Compound; Space group; System; Functional; Result; experiment
CaMnO2; P4/mmm; on the lattice of CaFeO2; LDA; "density of states within about 0.2 eV of the Fermi level 0.356 states/eV per atom; mean Fermi velocity 2.523 10⁵ m/s; spin polarisation near the Fermi level -59.86 %; largest spin moment on one atom 2.991 μB"; -
ZrIrNiSn; R3m; +1.2% uniaxial strain along [11-20]; PBEsol; "lattice constant a 4.509 Å; lattice constant c 11.03 Å; density 11.71 g/cm³; mean distance to the nearest neighbour 2.701 Å; longest distance from Zr to its first shell of neighbours 3.220 Å; mean transverse strain -0.487 %"; -
TiIrCuIn; F-43m; -; HSE06; calculated band gap 0.0 eV; -
Mg2SnS4; I-42m; +3.6% biaxial strain in the (100) plane, other dimensions held; B1WC; calculated band gap 3.5 eV; unstrained Mg2SnS4 (orthorhombic, Pnma): band gap = 2.05 eV (approximate)